Simulation summary

[LC-ωPBE + transition-state theory with a kT/h prefactor] near-interface Ga dangling bond with three N back-bonds at SiO2 on both polar faces of GaN, 0.7 Å into the GaN from interface 1, the Ga face, (0001), of GaN against SiO2, total charge 0, reaction: Ga• + H2S → Ga-SH + H (remark: one path at one site in one model; the dangling bond's spin starts on another atom; a route with other bond changes is lower; the released atom ends up bonded, not free; not checked against measurements): log₁₀ of the forward reaction rate (s⁻¹) including zero-point energy at 125 °C = -9.3, log₁₀ of the forward reaction rate (s⁻¹) including zero-point energy at 400 °C = 0.0, log10 kr (s⁻¹, ZPE-corrected, T = 125 °C) = -0.2, log10 kr (s⁻¹, ZPE-corrected, T = 400 °C) = 5.4
[r2SCAN+rVV10] vitreous Zn2SiO4, reaction Zn-O + CH3OH → Zn-OCH3 + H-O of one molecule with one Zn-O bond, at one 2.05 Å bond picked for a low transition state and for a low product, with the attacked Zn bonded to 4 O, and the leaving O to 1 Si and 2 Zn at angles of 121° and 122° to the bond, before the molecule comes (remark: a learned potential made the glass): partial charge of the attacked zinc from Bader analysis = 1.37 e, net atomic charge of the leaving O from Bader analysis = -1.47 e
[rev-vdW-DF2 on r2SCAN+rVV10 geometries] single Ca atom on suspended single-layer 1H-WSe2 with one V_Se in the top face (remark: not checked against measurements): energy barrier for penetration through the sheet from above, measured from the landing site = 5.94 eV, Ea for penetration of the sheet from below, from the landing site = 4.36 eV
[RPBE//r2SCAN+rVV10] otherwise H-covered diamond(001)-2×1, reaction SiH3* → SiH2* + H* (decomposition of an adsorbed fragment; the group's H moves to a surface C atom that is bonded to its site) at the two atoms of one dimer (C-SiH3 and bare C), 1.01 nm² cell (remark: r2SCAN+rVV10 missed its lab check on barriers): forward activation energy = 0.86 eV, reverse activation barrier Ea(rev) = 1.43 eV